Computed values

Compound; Space group; Theory; Remark; Energy of formation [eV per atom]; expt.
Ba6ZrS8; Fm-3m; rVV10; doubtful: it includes the strain energy of another functional's geometry; -2.2; -
zinc-blende BeS; F-43m, #216; HSE06; doubtful: it includes the strain energy of another functional's geometry; -1.2; formation enthalpy = -56 kcal/mol, or -1.21 eV/atom (zincblende, 298.15 K, solution calorimetry)
Cu10InSn; C2/m; MACE-MPA-0 (machine-learned potential); -; 0.0; -
HfN3TaZr; C2/c, #15; vdW-DF3-opt2; -; -1.7; -
CoFe6Ni3; Amm2, #38; PET-OMat-S (machine-learned potential); -; 0.0; -
Ge3SiSn4; P3m1, #156; MS-B86bl; doubtful: it includes the strain energy of another functional's geometry; 0.1; -
AlCu2Se4Tl; I-4, #82; PBEsol; -; -0.4; -
GeInRu3Si; I4/mmm, #139; r²SCAN; -; -0.3; -